First-principles data

## tetragonal Rh₂WO₆ (rhodium tungsten oxide) (P4₂/mnm, no. 136), (211) facet
r²SCAN results
work function: 5.64 eV

## triclinic Mn₂Si₃O₈ (P1̄, no. 2)
r²SCAN results
bulk modulus: 46 GPa

## CaCd7Al4As4S8 (R3m)
r2SCAN+rVV10 results
density: 4.51 g/cm³
energy above competing phases: 28 meV/atom
cohesive energy: 3.49 eV/atom

## trigonal ordered Sn₀.₂₅Si₀.₇₅ (P3̄, no. 147)
r²SCAN results
remark: the magnetic order is undecided
largest atomic moment: 0.10 μB
magnetisation: 0.01 T
size of the spin polarisation at Fermi level: 28 %

## orthorhombic Zr-Au-Al compound ZrAu₂Al₂ (Pbcm, no. 57)
r²SCAN results
volume: 17.5 Å³/atom

## triclinic BiMoSbSe₅ (P1, no. 1)
r2SCAN+rVV10 results
volume: 27.4 Å³/atom

## monoclinic Fe₂Nb₄O₁₃ (iron niobium oxide) (C2/m, no. 12)
r2SCAN+U+rVV10 results
volume: 13.2 Å³/atom

## Cu4FeTiO6 (Cm)
r2SCAN+U results
bulk modulus: 144 GPa

## orthorhombic La₂SbO₅ (Pnma, no. 62)
r2SCAN+rVV10 results
volume: 15.2 Å³/atom

## monoclinic NaCr₅C₉Se₈ (C2/m, no. 12)
PBEsol results
density: 4.33 g/cm³
energy above competing phases: 36 meV/atom
states at Fermi level: 0.06 per eV per atom

## monoclinic Zn₄As₂Se (C2, no. 5)
r2SCAN+rVV10 results
density: 5.68 g/cm³
energy above competing phases: 33 meV/atom
cohesive energy: 2.57 eV/atom

## stannite-type Ag₂ZnSnS₄
derived from AFQMC on cohesion (with the RPA's size correction) results
correlation contribution to the cohesive energy: 1.52 eV per atom

## triclinic NiAuNO₅ (P1̄, no. 2)
r2SCAN+rVV10 results
remark: the magnetic order is undecided
largest atomic moment: 1.66 μB
magnetisation: 0.15 T
size of the spin polarisation at Fermi level: 62 %
lead of parallel spins over the best other order: 2 meV per magnetic atom

## orthorhombic La₂MgPtSe₅ (lanthanum magnesium platinum selenide) (Pmc2₁, no. 26)
r2SCAN+rVV10 results
net magnetic moment: 0.00 μB/atom

## trigonal Cu₅InTe₄ (copper indium telluride) (P3m1, no. 156)
r2SCAN+rVV10 results
formation energy: -0.12 eV/atom

## monoclinic NiScAlS₄ (nickel scandium aluminum sulfide) (Cc, no. 9)
r2SCAN+rVV10 results
calculated band gap: 1.34 eV